DFT results

| crystal | symmetry | case | method | computed widest gap near the Fermi level [eV] | computed gap between filled and empty levels [eV] |
|---|---|---|---|---|---|
| MgSe$_2$Zn | #8 | neutral Vac$_{\mathrm{Se}}$ (site 5 of 8), supercell of 32 atoms | r²SCAN+D4 | 2.232 | 2.232 |
| Au$_4$FrKP$_2$ | #119 | Cd$_{\mathrm{Au}}$, 1 out of 16 | hybrid DFT (HSE06) | 1.162 | 0.000 |